Computed values

PBE+U predicts that MgLa$_2$CrO$_6$ in P$\bar{1}$, #2 has a volume of 12.1 Å3/atom.

r2SCAN+D4 predicts that AcCl$_3$ in P6$_3$/m, #176 (at the lattice parameters of AcBr$_3$) has an average electron effective mass of 1.25 m0.

DFT-PBEsol gives Pt$_3$Cu$_2$Hg$_3$ in P4mm, #99 (ε$_{biax}$ = +0.5% in the (001) plane) a unit cell dimension a of 4.079 angstrom, a length of lattice vector c of 7.816 angstrom, a mass per unit volume of 16.78 g/cm^3, a mean nearest-neighbour distance of 2.718 angstrom, a shortest Hg nearest-neighbour distance of 2.801 angstrom and a d$_{max}$ from Hg to its first coordination shell of 3.124 angstrom.

PBE+D3(BJ) gives ordered AlP$_{0.5}$As$_{0.5}$ in P3m1, #156 (ε$_{biax}$ = +3% in the (0001) plane) a total energy per atom referenced to zero strain of 20.66 meV/atom and a mean in-plane stress σ$_∥$ (positive = tensile) of 4.898 GPa.